Within the Bethe-Salpeter equation for an X-ray absorption spectrum (on r²SCAN's bands), NiP4F12 [I-43m] is found to have a X-ray absorption cross section at the first maximum of the phosphorus K edge from the Bethe–Salpeter equation of 1.04 Mb.
Within the Bethe-Salpeter equation for an X-ray absorption spectrum (on r²SCAN's bands), phosphorus trifluoride (PF₃) [Pna2₁, orthorhombic] is found to have a X-ray absorption cross section at the first maximum of the phosphorus K edge from the Bethe–Salpeter equation of 1.26 Mb.
Within the Bethe-Salpeter equation for an X-ray absorption spectrum (on r²SCAN's bands), tetrafluorophosphorane (PHF₄) [P2₁2₁2₁, orthorhombic] is found to have a X-ray absorption cross section at the first maximum of the phosphorus K edge from the Bethe–Salpeter equation of 0.57 Mb.